DFT results

Y3Pt9GaB2 (space group P-3m1, #164) | r2SCAN | mean Bader charge (Y) 1.88 e | mean Bader charge (Pt) -0.77 e | mean Bader charge (Ga) 0.66 e | mean Bader charge (B) 0.29 e